crystal	space group	system	functional	remark	result	measured
Sb2O2Se	I4/mmm, No. 139	-	DFT (PBEsol)	-	formation energy -1.0 eV/atom	-
W3Ta	Cmcm, No. 63	-	r²SCAN+SOC	-	computed band gap 0.0 eV	-
InRbCs2F6	Fm-3m, No. 225	-	DFT (r2SCAN)	-	density 4.546 g/cm³; mean distance to the nearest neighbour 2.392 Å; lattice constant a 9.463 Å; mean distance from the In site to its 6 nearest neighbours 2.078 Å	-
Ag2BaSiSeS3	Cm, No. 8	-	DFT (r2SCAN)	-	formation energy -1.0 eV/atom	-
Y5Ge	C2/m	-	DFT (PBEsol)	-	volume 29 Å³/atom	-
In3Ga5Se5S3	P3m1	+1.5% biaxial strain in the (0001) plane	rVV10	-	energy relative to the unstrained cell 3.235 meV/atom; mean in-plane stress, positive in tension 1.274 GPa	-
In4TiSc3	I4/mmm, No. 139	-	PBEsol+DMFT	-	largest lasting moment of a d shell in the paramagnet 1.183 μB; largest instantaneous moment of a d shell 1.909 μB	-
RbHS	Cmcm, No. 63	ε_biax = -1% in the (001) plane	r²SCAN+D3(BJ)	-	lowest optical phonon at the zone centre (negative if imaginary) 51.86 cm⁻¹; mean electronic relative permittivity 2.779; long-wavelength refractive index (mean over directions) 1.667	-
AgNCO	Cmcm, No. 63	-	r²SCAN+D3(BJ)	-	volume 15 Å³/atom	-
HfHgI6	R-3, No. 148	-	DFT (PBEsol)	without LO-TO splitting	highest zone-center phonon frequency 146 cm-1	-
HfZr3B4	Cm	-	hybrid DFT (HSE06)	-	volume 13 Å³/atom	-
NiPtCo2Cu2	P4/mmm, No. 123	ε_biax = -0.5% in the (001) plane	DFT (r2SCAN)	-	lattice constant a 2.587 Å; lattice constant c 10.65 Å; density 11.62 g/cm³; mean distance to the nearest neighbour 2.510 Å; shortest distance from Co to its first shell of neighbours 2.533 Å; longest distance from Co to its first shell of neighbours 2.648 Å	-
CdScRbF6	P312, No. 149	-	DFT (r2SCAN)	-	lowest optical phonon at the zone centre (negative if imaginary) 65.08 cm⁻¹	-
Pd5Mg	Cmmm, No. 65	ε_biax = -1.2% in the (001) plane	AM05	-	volume 15 Å³/atom	-
CrRb2F5	P4/mmm, No. 123	ε_biax = +4.5% in the (001) plane	PET-OMat-S+D3(BJ) (machine-learned potential)	-	highest zone-centre vibration of the computed cell 606.7 cm⁻¹; energy relative to the unstrained cell 9.648 meV/atom; mean in-plane stress, positive in tension 1.639 GPa	-
BaSe	R3m, No. 160	-	GW (G0W0@HSE06)	-	computed smallest direct gap 3.922 eV	BaSe (NaCl structure, Fm-3m): smallest direct gap = 3.66 eV (2 K, at X)